{"compound": "a-In-Zn-O (cation ratio In:Zn = 1:2)", "system": "In atom (with a share of the trapped electrons; neighbours O at 2.15, 2.21, 2.28, 2.31 and 2.34 Å; nearest metal Zn at 2.74 Å; 1.95 Å from the defect) at an O vacancy (charge 0; the missing O was bonded to 3 In and 2 Zn; nearest metals Zn at 1.6 Å, In at 1.9 Å, In at 2.4 Å, Zn at 2.4 Å and In at 2.7 Å)", "method": "DFT-r2SCAN", "remark": "not checked against measurements; a learned potential made the glass; includes a lasting rearrangement of the glass; with the core hole its sign may differ", "initial-state In 1s binding energy relative to the average for indium in the defect-free film [eV]": 0.02, "initial-state In 1s core-level binding energy shift relative to the same atom in the defect-free structure [eV]": 0.39}
{"compound": "amorphous mixed oxide of indium, gallium and zinc in the atomic proportions 3:1:1", "system": "In atom (bonded to 5 O; 3.71 Å from the defect) at an O vacancy holding one H (charge +1; as H on metal; the missing O was bonded to 3 In; nearest metals In at 2.0 Å, In at 2.1 Å, In at 2.3 Å, Zn at 2.8 Å and Ga at 3.3 Å)", "method": "DFT-r2SCAN", "remark": "not checked against measurements; a learned potential made the glass; includes a lasting rearrangement of the glass; without the cell's charged background, about 0.2 eV higher per unit of positive charge; with the core hole its sign may differ", "initial-state In 1s binding energy relative to the average for indium in the defect-free film [eV]": -0.05, "initial-state In 1s core-level binding energy shift relative to the same atom in the defect-free structure [eV]": -0.09}
{"compound": "amorphous mixed oxide of indium, gallium and zinc in the atomic proportions 5:1:6", "system": "In atom (bonded to 6 O; 3.31 Å from the defect) at an O vacancy (charge +2; the missing O was bonded to 3 In; nearest metals In at 2.1 Å, In at 2.3 Å, In at 2.4 Å, In at 3.0 Å and In at 3.2 Å)", "method": "DFT-r2SCAN", "remark": "not checked against measurements; a learned potential made the glass; without the cell's charged background, about 0.2 eV higher per unit of positive charge; with the core hole its sign may differ", "initial-state In 1s binding energy relative to the average for indium in the defect-free film [eV]": 0.04, "initial-state In 1s core-level binding energy shift relative to the same atom in the defect-free structure [eV]": 0.02}
{"compound": "a-In-Zn-O (cation ratio In:Zn = 1:1)", "system": "In atom (bonded to 6 O; 3.56 Å from the defect) at an O vacancy holding two H (charge +2; as one H on metal and a hydroxyl; the missing O was bonded to 3 In and 1 Zn; nearest metals Zn at 1.8 Å, In at 2.2 Å, In at 2.3 Å, In at 2.8 Å and In at 3.0 Å)", "method": "DFT-r2SCAN", "remark": "not checked against measurements; a learned potential made the glass; without the cell's charged background, about 0.2 eV higher per unit of positive charge; with the core hole its sign may differ", "initial-state In 1s binding energy relative to the average for indium in the defect-free film [eV]": 0.19, "initial-state In 1s core-level binding energy shift relative to the same atom in the defect-free structure [eV]": 0.06}
{"compound": "amorphous mixed oxide of indium, gallium and zinc in the atomic proportions 3:2:1", "system": "In atom (bonded to 5 O and 1 H; to 5 O without the defect; 2.24 Å from the defect) at an O vacancy holding one H (charge +1; as H on metal; the missing O was bonded to 2 In, 1 Ga and 1 Zn; nearest metals Ga at 1.8 Å, Zn at 2.1 Å, In at 2.2 Å, In at 2.5 Å and In at 3.4 Å)", "method": "DFT-r2SCAN", "remark": "not checked against measurements; a learned potential made the glass; without the cell's charged background, about 0.2 eV higher per unit of positive charge; with the core hole its sign may differ", "initial-state In 1s binding energy relative to the average for indium in the defect-free film [eV]": 0.31, "initial-state In 1s core-level binding energy shift relative to the same atom in the defect-free structure [eV]": 0.32}
{"compound": "a-In-Ga-O (cation ratio In:Ga = 2:1)", "system": "In atom (bonded to 5 O; to 7 O without the defect; 2.70 Å from the defect) at an O vacancy (charge +2; the missing O was bonded to 1 In and 2 Ga; nearest metals Ga at 2.6 Å, In at 2.7 Å, In at 2.9 Å, Ga at 2.9 Å and Ga at 3.5 Å)", "method": "DFT-r2SCAN", "remark": "not checked against measurements; a learned potential made the glass; includes a lasting rearrangement of the glass; without the cell's charged background, about 0.2 eV higher per unit of positive charge; with the core hole its sign may differ", "initial-state In 1s binding energy relative to the average for indium in the defect-free film [eV]": -0.15, "initial-state In 1s core-level binding energy shift relative to the same atom in the defect-free structure [eV]": -0.19}
{"compound": "a-In-Zn-O (cation ratio In:Zn = 5:1)", "system": "In atom (bonded to 6 O; 3.63 Å from the defect) at an O vacancy (charge +2; the missing O was bonded to 2 In and 1 Zn; nearest metals Zn at 2.1 Å, In at 2.5 Å, In at 2.5 Å, Zn at 2.6 Å and In at 3.4 Å)", "method": "DFT-r2SCAN", "remark": "not checked against measurements; a learned potential made the glass; without the cell's charged background, about 0.2 eV higher per unit of positive charge; with the core hole its sign may differ", "initial-state In 1s binding energy relative to the average for indium in the defect-free film [eV]": -0.26, "initial-state In 1s core-level binding energy shift relative to the same atom in the defect-free structure [eV]": -0.16}
{"compound": "a-In-Ga-O (cation ratio In:Ga = 3:1)", "system": "In atom (bonded to 6 O; 3.38 Å from the defect) at an O vacancy with one H 3.2 Å away (charge -1; as H on metal; the missing O was bonded to 4 In; the metals nearest to the vacant site are In at 1.8 Å, In at 1.8 Å, In at 2.4 Å, In at 3.8 Å and In at 3.8 Å)", "method": "DFT-r2SCAN", "remark": "not checked against measurements; a learned potential made the glass; metals trap two of the electrons, and in HSE06 such forms are almost never as stable as charge +1; without the cell's charged background, about 0.2 eV higher per unit of positive charge; with the core hole its sign may differ", "initial-state In 1s binding energy relative to the average for indium in the defect-free film [eV]": -0.21, "initial-state In 1s core-level binding energy shift relative to the same atom in the defect-free structure [eV]": -0.13}